Within r2SCAN, an isolated Mo impurity in BiO₂Y₂ (space group #139) (remark: it replaces Bi) is found to have an enthalpy of solution at saturation of 2.78 eV, a volume change of 7.4 Å³ per solute atom and a solute magnetic moment of 3.1 μ_B.
An isolated Pd impurity in γ-Nb₅Si₃ was studied in r2SCAN (remark: it replaces Nb), where its enthalpy of solution at saturation equals 0.73 eV and its volume change equals -2.7 Å³ per solute atom.
Within r2SCAN, an isolated Sn impurity in famatinite Cu₃S₄Sb (space group #121) (remark: it replaces Sb) is found to have an enthalpy of solution at saturation of -0.22 eV and a volume change of -2.2 Å³ per solute atom.
Dilute B_Si in Pd₂Si₃Y₃ (space group #63) was studied in r2SCAN, where its enthalpy of solution at saturation equals 1.21 eV and its volume change equals -4.8 Å³ per solute atom.
An isolated P impurity in Ge₂Zr (space group #63) was studied in r2SCAN (remark: it replaces Ge), where its enthalpy of solution at saturation equals 1.13 eV and its volume change equals -2.6 Å³ per solute atom.
Within r2SCAN, a dilute Sn solute in Co2MnAl (space group Fm-3m) (remark: it replaces Al) is found to have an enthalpy of solution at saturation of 0.21 eV and a volume change of 7.7 Å³ per solute atom.
Dilute N_C in AlCCr₂ MAX phase (space group #194) was studied in r2SCAN, where its enthalpy of solution at saturation equals 1.54 eV and its volume change equals 0.3 Å³ per solute atom.
An isolated Mn impurity in B2 AlRh (space group #221) was studied in r2SCAN (remark: it replaces Al), where its enthalpy of solution at saturation equals -0.10 eV, its volume change equals 1.6 Å³ per solute atom and its solute magnetic moment equals 4.0 μ_B.
An isolated Co impurity in AlB₂ (space group #191) was studied in r2SCAN (remark: it replaces Al), where its enthalpy of solution at saturation equals 1.47 eV, its volume change equals -2.5 Å³ per solute atom and its solute magnetic moment equals 1.7 μ_B.
Within r2SCAN, an isolated Co impurity in CaSb₄V₃ (space group #69) (remark: it replaces V) is found to have an enthalpy of solution at saturation of 0.56 eV, a volume change of -2.2 Å³ per solute atom and a solute magnetic moment of 1.6 μ_B.
An isolated Si impurity in Ir₂La₅ (space group #15) was studied in r2SCAN (remark: it replaces Ir), where its enthalpy of solution at saturation equals 0.40 eV and its volume change equals 4.9 Å³ per solute atom.
Within r2SCAN, an isolated La impurity in L12 CrPt₃ (space group #221) (remark: it replaces Cr) is found to have an enthalpy of solution at saturation of 2.76 eV and a volume change of 16.7 Å³ per solute atom.
Within r2SCAN, an isolated Si impurity in rock-salt SSc (space group #225) (remark: it replaces S) is found to have an enthalpy of solution at saturation of 0.05 eV and a volume change of 6.5 Å³ per solute atom.
Within r2SCAN, an isolated Cu impurity in SeZr₃ (space group #62) (remark: it replaces Se) is found to have an enthalpy of solution at saturation of 0.21 eV and a volume change of 1.4 Å³ per solute atom.
An isolated Se impurity in C54 Ge₂Ti was studied in r2SCAN (remark: it replaces Ge), where its enthalpy of solution at saturation equals 1.25 eV and its volume change equals 1.9 Å³ per solute atom.
Within r2SCAN, an isolated Co impurity in N₂SiTi₃ (space group #194) (remark: it replaces Si) is found to have an enthalpy of solution at saturation of 0.74 eV, a volume change of 0.8 Å³ per solute atom and a solute magnetic moment of 1.4 μ_B.
A dilute W solute in rock-salt ZrN (space group Fm-3m) was studied in r2SCAN (remark: it replaces Zr), where its enthalpy of solution at saturation equals 1.34 eV and its volume change equals -4.4 Å³ per solute atom.
A dilute Hf solute in MnP-type NiSi (space group Pnma) was studied in r2SCAN (remark: it replaces Si), where its enthalpy of solution at saturation equals 2.37 eV and its volume change equals 8.4 Å³ per solute atom.
An isolated Cu impurity in As₂Co₂Eu (space group #139) was studied in r2SCAN (remark: it replaces Co), where its enthalpy of solution at saturation equals 0.35 eV and its volume change equals 2.9 Å³ per solute atom.
Dilute O_N in NSiTi₃ (space group #63) was studied in r2SCAN, where its enthalpy of solution at saturation equals -0.05 eV and its volume change equals -0.7 Å³ per solute atom.
Within r2SCAN, dilute N_B in B₂NiTa (space group #62) is found to have an enthalpy of solution at saturation of 3.97 eV and a volume change of -0.1 Å³ per solute atom.
Within r2SCAN, an isolated Ni impurity in η-AuSn₄ (space group #68) (remark: it replaces Au) is found to have an enthalpy of solution at saturation of 0.08 eV and a volume change of -12.1 Å³ per solute atom.
An isolated Co impurity in 4H-BaO₃Ru was studied in r2SCAN (remark: it replaces Ru), where its enthalpy of solution at saturation equals 0.48 eV and its volume change equals -3.3 Å³ per solute atom.
Within r2SCAN, a dilute In solute in Mo3S4 (space group R-3) (remark: it replaces S) is found to have an enthalpy of solution at saturation of 0.39 eV and a volume change of 1.8 Å³ per solute atom.
A dilute Al solute in Ti3Te4 (space group C2/m) was studied in r2SCAN+rVV10 (remark: it replaces Ti), where its enthalpy of solution at saturation equals 0.56 eV and its volume change equals 1.5 Å³ per solute atom.
A dilute Sn solute in Y3Ag2Al7 (space group R-3m) was studied in r2SCAN (remark: it replaces Al), where its enthalpy of solution at saturation equals 0.42 eV and its volume change equals 7.3 Å³ per solute atom.
An isolated Ca impurity in orthorhombic PdSe₂ (space group #61) was studied in r2SCAN+rVV10 (remark: it replaces Pd), where its enthalpy of solution at saturation equals 1.48 eV and its volume change equals 9.5 Å³ per solute atom.
An isolated Cr impurity in Ge₃Sc₅ (space group #193) was studied in r2SCAN (remark: it replaces Sc), where its enthalpy of solution at saturation equals 0.70 eV, its volume change equals -6.9 Å³ per solute atom and its solute magnetic moment equals 3.5 μ_B.
Within r2SCAN, an isolated Cu impurity in BNi₂ (space group #140) (remark: it replaces Ni) is found to have an enthalpy of solution at saturation of 0.22 eV and a volume change of 1.2 Å³ per solute atom.
A dilute Se solute in Ca3Rh8B6 (space group Fmmm) was studied in r2SCAN (remark: it replaces B), where its enthalpy of solution at saturation equals 3.44 eV and its volume change equals 11.2 Å³ per solute atom.
An isolated P impurity in Ge₂Pd₂Y (space group #139) was studied in r2SCAN (remark: it replaces Ge), where its enthalpy of solution at saturation equals 0.61 eV and its volume change equals -4.5 Å³ per solute atom.
A dilute Nb solute in LaAsS (space group Pnma) was studied in r2SCAN (remark: it replaces La), where its enthalpy of solution at saturation equals 2.04 eV and its volume change equals -17.2 Å³ per solute atom.